Computed values

According to PBEsol (partly with r2SCAN force constants) + T-matrix, carbon-site chlorine (Cl_C) in 4H-SiC in P6_3mc, no. 186 (4H polytype, hexagonal (h) C site, neutral, 1 unpaired electron) (remark: not checked against measurements; leaves out scattering by the defect's spin or reorientation; from a small supercell, whose images affect the defect strongly) has a lowest resonant phonon-scattering frequency (sharp or broad, from the scattering phase shifts) of 5.8 THz.